First-principles data

formula & system & theory & result \\
\hline
gaseous CuI & - & PBE0-D3(BJ) & dipole moment 4.34 D; energy of the highest occupied molecular orbital -6.88 eV; calculated ε$_{LUMO}$ − ε$_{HOMO}$ 3.96 eV; vibrational zero-point energy 1.6 kJ/mol; S° at T = 298 K 256 J/(mol K); strongest IR band position (harmonic) 262 cm-1 \\
gaseous Si(CH3)3(N(C(CH3)(NCH3))(CH3)) & - & PBE0-D3(BJ) & electric dipole moment 2.16 D; HOMO level -6.00 eV; calculated HOMO–LUMO separation 5.69 eV; E$_{ZPE}$ 638.0 kJ/mol; standard-state entropy at 298 K 505 J/(mol K) \\
Rb + Te system (two neutral atoms in free space) & most stable electronic state found, plus sign indicates excess positive charge on the Te side & scalar-relativistic r²SCAN & dipole moment μ at an interatomic distance of 0.7 Å -3.32 D; dipole moment μ at an interatomic distance of 0.8 Å -3.05 D; dipole moment μ at an interatomic distance of 0.9 Å -3.19 D; dipole moment μ at an interatomic distance of 1 Å -3.48 D; dipole moment μ at an interatomic distance of 1.1 Å -3.69 D; dipole moment μ at an interatomic distance of 1.2 Å -3.71 D \\
gaseous Al(CH2SiH2CH2SiH2CH3)(CH3CH(CH3)O)(CH3) & - & ωB97X-D3(BJ) & dipole moment 1.66 D \\
gaseous IrCl2 & - & ωB97X-D3(BJ) & dipole moment 0.01 D \\
gaseous BaCl & name: barium monochloride & ωB97M-V without VV10//ωB97X-D3(BJ) & dipole moment 4.39 D \\
gaseous NbF5 & name: niobium pentafluoride & ωB97M-V without VV10//ωB97X-D3(BJ) & dipole moment 0.01 D \\
gaseous Hf(OSiH2OSiH2I)I3 & - & ωB97X-D3(BJ) & dipole moment 4.76 D \\
gaseous AsH2Ph & - & PBE0-D3(BJ) & dipole moment 1.00 D; energy of the highest occupied molecular orbital -7.38 eV; calculated ε$_{LUMO}$ − ε$_{HOMO}$ 6.62 eV; vibrational zero-point energy 279.4 kJ/mol; S° at T = 298 K 352 J/(mol K); strongest IR band position (harmonic) 2186 cm-1 \\
Co + Rb system (two neutral atoms in free space) & most stable electronic state found, plus sign indicates excess positive charge on the Rb side & scalar-relativistic r²SCAN & dipole moment μ at an interatomic distance of 0.25 Å 4.93 D; dipole moment μ at an interatomic distance of 0.3 Å 2.84 D; dipole moment μ at an interatomic distance of 0.35 Å 1.43 D; dipole moment μ at an interatomic distance of 0.4 Å 3.36 D; dipole moment μ at an interatomic distance of 0.45 Å 3.47 D; dipole moment μ at an interatomic distance of 0.5 Å 1.38 D \\
gaseous In(thd)3 & thd: 2,2,6,6-tetramethyl-3,5-heptanedionato & PBE0-D3(BJ) & dipole moment 1.95 D; energy of the highest occupied molecular orbital -6.59 eV; calculated ε$_{LUMO}$ − ε$_{HOMO}$ 5.44 eV; vibrational zero-point energy 2224.1 kJ/mol; S° at T = 298 K 1112 J/(mol K); strongest IR band position (harmonic) 1570 cm-1 \\
Cl + Zr system (two neutral atoms in free space) & most stable electronic state found, plus sign indicates excess positive charge on the Zr side & scalar-relativistic r²SCAN & dipole moment μ at an interatomic distance of 1.2 Å -0.69 D; dipole moment μ at an interatomic distance of 1.3 Å -0.19 D; dipole moment μ at an interatomic distance of 1.4 Å 0.10 D; dipole moment μ at an interatomic distance of 1.5 Å 0.40 D; dipole moment μ at an interatomic distance of 1.6 Å 0.49 D; dipole moment μ at an interatomic distance of 1.8 Å 0.51 D \\
gaseous VH4 & name: vanadium tetrahydride & ωB97M-V without VV10//ωB97X-D3(BJ) & dipole moment 0.00 D \\
gaseous Zr(C14H14)Cl2 (C14H14 has SMILES c1c[cH-]c(C2CCC2c2ccc[cH-]2)c1) & from the crystal with space group P21/c, 4 formula units per primitive cell & rev-vdW-DF2 & dipole moment 5.30 D; average zirconium–chlorine bond length 2.423 Å; average zirconium–carbon bond length 2.531 Å \\
gaseous AlCl(AsH3) & name: (arsine)chloroaluminium & ωB97M-V without VV10//ωB97X-D3(BJ) & dipole moment 2.09 D \\
gaseous SeCl(OEt) & - & PBE0-D3(BJ) & dipole moment 2.05 D; energy of the highest occupied molecular orbital -6.63 eV; calculated ε$_{LUMO}$ − ε$_{HOMO}$ 4.68 eV; vibrational zero-point energy 188.3 kJ/mol; S° at T = 298 K 360 J/(mol K); strongest IR band position (harmonic) 1068 cm-1 \\
gaseous Pt(acac)2 & from the crystal with space group P-1, 1 formula unit per primitive cell & rev-vdW-DF2 & dipole moment 0.00 D; lowest harmonic vibrational frequency 40 cm-1; average platinum–oxygen bond length 1.991 Å \\
gaseous GeMe3(NEtMe) & - & PBE0-D3(BJ) & dipole moment 0.50 D; energy of the highest occupied molecular orbital -5.77 eV; calculated ε$_{LUMO}$ − ε$_{HOMO}$ 5.51 eV; vibrational zero-point energy 578.4 kJ/mol; S° at T = 298 K 477 J/(mol K); strongest IR band position (harmonic) 835 cm-1 \\
He + O system (two neutral atoms in free space) & most stable electronic state found, plus sign indicates excess positive charge on the O side & scalar-relativistic r²SCAN & dipole moment μ at an interatomic distance of 0.6 Å -2.29 D; dipole moment μ at an interatomic distance of 0.7 Å -2.32 D; dipole moment μ at an interatomic distance of 0.8 Å -2.24 D; dipole moment μ at an interatomic distance of 0.9 Å -2.09 D; dipole moment μ at an interatomic distance of 1 Å -1.89 D; dipole moment μ at an interatomic distance of 1.1 Å -1.68 D \\
Ti + Au system (two neutral atoms in free space) & most stable electronic state found, plus sign indicates excess positive charge on the Au side & scalar-relativistic r²SCAN & dipole moment μ at an interatomic distance of 0.3 Å -0.03 D; dipole moment μ at an interatomic distance of 0.35 Å 0.69 D; dipole moment μ at an interatomic distance of 0.4 Å -0.81 D; dipole moment μ at an interatomic distance of 0.45 Å 2.37 D; dipole moment μ at an interatomic distance of 0.5 Å -1.62 D; dipole moment μ at an interatomic distance of 0.6 Å -4.04 D \\
gaseous SiH2ISiCl2I & - & ωB97X-D3(BJ) & dipole moment 1.03 D \\
Ca + Hf system (two neutral atoms in free space) & most stable electronic state found, plus sign indicates excess positive charge on the Hf side & scalar-relativistic r²SCAN & dipole moment μ at an interatomic distance of 0.7 Å -0.88 D; dipole moment μ at an interatomic distance of 0.8 Å -0.07 D; dipole moment μ at an interatomic distance of 0.9 Å -0.81 D; dipole moment μ at an interatomic distance of 1 Å -0.35 D; dipole moment μ at an interatomic distance of 1.1 Å -0.06 D; dipole moment μ at an interatomic distance of 1.2 Å -0.22 D \\
gaseous SiHFClBr & name: bromochlorofluorosilane & ωB97M-V without VV10//ωB97X-D3(BJ) & dipole moment 1.00 D; rotationally averaged electronic polarisability in the static limit 8.78 Å^3 \\
an isolated pair of neutral N and Lu atoms & lowest electronic state found, positive if the Lu end is positive & scalar-relativistic r²SCAN & dipole moment μ at an interatomic distance of 0.5 Å -1.55 D; dipole moment μ at an interatomic distance of 0.6 Å -0.86 D; dipole moment μ at an interatomic distance of 0.7 Å -0.13 D; dipole moment μ at an interatomic distance of 0.8 Å 0.15 D; dipole moment μ at an interatomic distance of 0.9 Å 1.28 D; dipole moment μ at an interatomic distance of 1 Å 1.40 D \\